Simulation summary

Compound, Case, Theory, Remark, "E_seg,min (from a substitutional site in bulk TiSi2, negative if bound) [eV]"
Al substituting for Si at the coincidence interface of C54 TiSi2(001) with two sheets of graphene, "one solute atom per 0.59 nm², matched at 1:4 surface cells, rotated by 0.1°, graphene strained by -2.8% and -3.4%, with a the shortest axis and c the longest", RPBE+D4, "not checked against measurements; an idealized interface, with no sites tried inside the graphene", -0.80